Calculated properties

formula, space group, case, functional, remark, result
GaAlNi10As2, I4/mmm, -, HSEsol, -, average DOS within approximately ±0.4 eV of the Fermi level 0.141 states/eV per atom
ScHf3Ge4Sb4, Amm2, -, r2SCAN, -, average DOS within approximately ±0.4 eV of the Fermi level 0.396 states/eV per atom; relative energy vs. I4mm ordering 1.686 meV/atom
W6Si3C2N, P2, +1% biaxial strain in the (001) plane, PBEsol, -, average DOS within approximately ±0.4 eV of the Fermi level 0.467 states/eV per atom; energy relative to the unstrained structure 3.452 meV/atom; mean in-plane normal stress in the tension-positive convention 4.149 GPa
Co8Al, I4/mmm, spins ferromagnetic, r2SCAN, -, average DOS within approximately ±0.4 eV of the Fermi level 0.662 states/eV per atom; near-EF spin polarization -57.11 %; highest spin moment of any atom 1.846 μB
In2GaP3, C2/m, -, HSE06, -, average DOS within approximately ±0.4 eV of the Fermi level 0.231 states/eV per atom
CuPdAu7, P-31c, -, TM, -, average DOS within approximately ±0.4 eV of the Fermi level 0.334 states/eV per atom
Hf3NbO8, Cmmm, "+4.5% uniaxial strain along [010], other dimensions held", optPBE-vdW, -, average DOS within approximately ±0.4 eV of the Fermi level 0.413 states/eV per atom
WMoNb2Se8, Pm, -, GFN1-xTB (tight binding), doubtful: it relaxed to a cell whose proportions differ from the given one's by over 8%, average DOS within approximately ±0.4 eV of the Fermi level 0.592 states/eV per atom
NbTaCr2C4, R3m, ordered R3m structure with 30% unlike-atom pairs, GAM, -, average DOS within approximately ±0.4 eV of the Fermi level 0.431 states/eV per atom; near-EF spin polarization 35.14 %; highest spin moment of any atom 2.368 μB
In6Rh4Nb3Sc3, Amm2, -, vdW-DF-C09, -, average DOS within approximately ±0.4 eV of the Fermi level 0.614 states/eV per atom
NiCo2Fe3Mn6, Cm, +0.5% (001) biaxial strain, HSE06, -, average DOS within approximately ±0.4 eV of the Fermi level 0.750 states/eV per atom; energy relative to the unstrained structure 0.924 meV/atom; mean in-plane normal stress in the tension-positive convention 2.884 GPa
Ti6P3Se4S2, C2/m, -, r²SCAN+D3(BJ), -, average DOS within approximately ±0.4 eV of the Fermi level 0.380 states/eV per atom
Sc4SbS2, Cmcm, -, r²SCAN+SOC, -, average DOS within approximately ±0.4 eV of the Fermi level 0.547 states/eV per atom
FeCrTa2, Fm-3m, -, v2-sregTM, -, average DOS within approximately ±0.4 eV of the Fermi level 0.519 states/eV per atom
InB5P3As3, Cm, -, HSE06, -, average DOS within approximately ±0.4 eV of the Fermi level 0.090 states/eV per atom
VMo3S8, P6_3/mmc, -, GFN1-xTB (tight binding), doubtful: it relaxed to a cell whose proportions differ from the given one's by over 8%, average DOS within approximately ±0.4 eV of the Fermi level 0.680 states/eV per atom; relative energy vs. Pmm2 ordering 30.24 meV/atom
Li2SrSiTe4, P-42_1m, -, r2SCAN, doubtful, average DOS within approximately ±0.4 eV of the Fermi level 0.368 states/eV per atom
Bi2AlLa, P6/mmm, -, PBEsol, doubtful, average DOS within approximately ±0.4 eV of the Fermi level 0.288 states/eV per atom
Ni4Co5WNb2, Pmm2, -, PBEsol, -, average DOS within approximately ±0.4 eV of the Fermi level 0.648 states/eV per atom; near-EF spin polarization -2.80 %
PbCd2O4, Pbam, -, optPBE-vdW, -, average DOS within approximately ±0.4 eV of the Fermi level 0.405 states/eV per atom
Ni3Ti, P2_1/m, -, r2SCAN, -, average DOS within approximately ±0.4 eV of the Fermi level 0.846 states/eV per atom; structural energy difference relative to the I4/mmm form 0.68 meV/atom
Re2U, Cmcm, "(001) biaxial strain, ε∥ = +3%, ε⊥ = 0", PBEsol, -, average DOS within approximately ±0.4 eV of the Fermi level 1.754 states/eV per atom; energy relative to the unstrained structure 51.80 meV/atom; mean in-plane normal stress in the tension-positive convention 14.60 GPa
CoGe4, P3_121, -, PBEsol, -, average DOS within approximately ±0.4 eV of the Fermi level 0.276 states/eV per atom; VRH shear modulus G 58.09 GPa; Hill-averaged Young's modulus 147.7 GPa; elastic tensor component C11 176.5 GPa; elastic tensor component C12 74.28 GPa; elastic tensor component C13 62.91 GPa
Mg3AuRh4, I4_1/amd, at 5 GPa, mBEEF, -, average DOS within approximately ±0.4 eV of the Fermi level 0.760 states/eV per atom
TiZrN2, C2, -1.5% (010) biaxial strain, HSEsol, -, average DOS within approximately ±0.4 eV of the Fermi level 0.316 states/eV per atom
Sn8TlAlZn6Ba4, I-42m, -, r2SCAN, doubtful, average DOS within approximately ±0.4 eV of the Fermi level 0.241 states/eV per atom
InSb, Cmcm, shear strain of +3% between the [010] and [100] directions, r2SCAN, -, average DOS within approximately ±0.4 eV of the Fermi level 0.382 states/eV per atom; shear stress 0.738 GPa
Sr2NiO3F, P4/nmm, -, rMGGAC, -, average DOS within approximately ±0.4 eV of the Fermi level 0.233 states/eV per atom; near-EF spin polarization 57.55 %; highest spin moment of any atom 0.958 μB
Sn3Pt2IrRu3Ti3, Imm2, +2.25% strain applied along the [100] axis, SG4, "doubtful: the average over energy may be far from the value at the Fermi level itself, and can even change the other way", average DOS within approximately ±0.4 eV of the Fermi level 0.423 states/eV per atom
NbTiSi4, C2/m, "(001) biaxial strain, ε∥ = +3%, ε⊥ = 0", PBEsol, -, average DOS within approximately ±0.4 eV of the Fermi level 0.454 states/eV per atom; energy relative to the unstrained structure 23.76 meV/atom; mean in-plane normal stress in the tension-positive convention 8.517 GPa
IrGa4Al, I4/mcm, -2.4% biaxial strain in the (001) plane, N12, -, average DOS within approximately ±0.4 eV of the Fermi level 0.357 states/eV per atom; energy relative to the unstrained structure 13.35 meV/atom; mean in-plane normal stress in the tension-positive convention -5.613 GPa
ZrHf5Sc2N8, I4/mmm, at 6 GPa, vdW-DF3-opt2, -, average DOS within approximately ±0.4 eV of the Fermi level 0.282 states/eV per atom